Crystal	Case	Theory	Remark	Result
Si<sub>0.75</sub>Ge<sub>0.25</sub>(001)/SiO<sub>2</sub> interface with Si<sub>0.75</sub>Ge<sub>0.25</sub> pseudomorphically strained to Si	Si dangling bond (backed by two Si and one Ge, a model of the Pb1 centre) near the interface, z = 1.0 Å into Si<sub>0.75</sub>Ge<sub>0.25</sub>, with z = 0 at interface 1	r²SCAN	one site in one model; the same calculation in HSE06 failed its lab check on Si and SiC	(0/-1) charge transition level above the VBM of Si<sub>0.75</sub>Ge<sub>0.25</sub> 0.56 eV
an O vacancy with added 2 H near the interface of HfO2/SiO2 on Si0.75Ge0.25(001) strained to Si	0.1 Å into the amorphous SiO2 from interface 1, the upper (001) face of Si0.75Ge0.25 against SiO2	TASK	one site in one model; one charge is only metastable; the passivant doesn't stay bonded at the defect; its depth differs with its charge; the same calculation in HSE06 missed its lab check	(+2/0) charge transition level above the VBM of Si<sub>0.75</sub>Ge<sub>0.25</sub> -1.78 eV
Ge vacancy near the pseudomorphic Si<sub>0.75</sub>Ge<sub>0.25</sub>/Si(001) interface	Si<sub>0.75</sub>Ge<sub>0.25</sub> side of interface 1, depth 0.7 Å, 4 Si first neighbours	TASK	one site in one model; one charge is only metastable; a nearby site is lower; a lower state of another sort isn't counted; the same calculation in HSE06 missed its lab check	(+2/+1) charge transition level above the VBM of Si<sub>0.75</sub>Ge<sub>0.25</sub> -0.31 eV; (+1/0) charge transition level above the VBM of Si<sub>0.75</sub>Ge<sub>0.25</sub> -0.30 eV